Calculated properties

At the SG4 level, rhombohedral Sn₅SSe₃Te [No. 160] (+1.5% uniaxial strain parallel to [0001]) shows a volume per atom of 26.4 Å³/atom.
At the DFT-LDA level, Ge2N2O [Cmc21] shows a calculated min. direct gap of 2.958 eV.
At the PET-MAD-S 1.6 (machine-learned potential) level, rhombohedral Hg₂SrAs₂ [No. 166] shows a lowest ω_opt(Γ) (< 0 if imaginary) of 35.42 cm-1.
According to AM05, rhombohedral Al₂GaScO₆ [No. 160] has a calculated VBM–CBM gap of 3.19 eV.
At the GGA-PBEsol level, Na2AgTlBr6 [R3] shows a volume per atom of 28.9 Å³/atom.
According to HSE, CuSc3P2Te2 [P-4m2] has a calculated VBM–CBM gap of 1.37 eV.
At the SevenNet-l3i5 (machine-learned potential) level, tetragonal CuRb₂F₅ [No. 123] (remark: not the ground state) shows a VRH shear modulus G of 11.21 GPa, a Young's modulus (Voigt–Reuss–Hill average) of 28.56 GPa, an elastic constant C11 of 34.93 GPa, an elastic constant C12 of 4.64 GPa, an elastic constant C13 of 16.29 GPa and an elastic constant C33 of 59.12 GPa.
According to mTASK, Ga2Al3P2N3 [R3m] has a density of states within about 0.2 eV of the Fermi energy of 0.032 states/eV per atom.
According to GGA-PBEsol, tetragonal Ga₂In₂Y [No. 139] has an E_form of -0.13 eV/atom.
At the DFT-LDA level, cubic TlPt₃ [No. 221] shows a density of states within about 0.4 eV of the Fermi energy of 0.707 states/eV per atom and a frequency of the highest optical mode at Γ in the computed cell of 177.9 cm-1.
According to BEEF-vdW, orthorhombic AgAu₂SrGe [No. 44] has a density of states within about 0.2 eV of the Fermi energy of 0.448 states/eV per atom.
According to HSE, monoclinic AlB₃PNAs₂ [No. 8] has a volume per atom of 12.6 Å³/atom.
At the PET-OMat-S (machine-learned potential) level, ZnAlSbTe [R3m] (-2% uniaxial strain along [1-100]) shows a volume per atom of 29.6 Å³/atom.
At the r²SCAN level, tetragonal KClF [No. 139] shows a volume per atom of 21.8 Å³/atom.
According to DFT-LDA, γ-CuTi [No. 129] ((100) biaxial strain, ε = +2.4%) has a density of states within about 0.2 eV of the Fermi energy of 0.585 states/eV per atom, a ⟨vF⟩ of 4.148 10⁵ m/s, an elastic strain energy of 8.844 meV atom⁻¹ and an average of the two in-plane principal stresses (tension taken as positive) of 4.546 GPa.
According to r²SCAN+D3(BJ), orthorhombic PdWHf₂ [No. 65] has a density of states within about 0.4 eV of the Fermi energy of 0.648 states/eV per atom.